## Ni$_{6}$Rb$_{2}$O$_{7}$ in Pnnm
PBE+U results
volume per atom: 13.0 Å³/atom

## AlGaN$_{2}$ in P3m1, (0001) plane strained biaxially by -1.5%
PET-OMat-S (machine-learned potential) results
energy difference ΔE with respect to the unstrained lattice: 6.930 meV per atom
average in-plane stress (σ$_{xx}$ + σ$_{yy}$)/2 (tensile > 0): -6.807 GPa

## pyrite-type MgTe2 in Pa-3, +1.5% biaxial strain in the (111) plane
PBEsol results
remark: doubtful
average high-frequency dielectric constant: 10.90
zero-frequency electronic refractive index (directional average): 3.302

## Eu2Fe15Ga2C3 in R-3m
PBE+U results
E$_{form}$: 0.00 eV atom⁻¹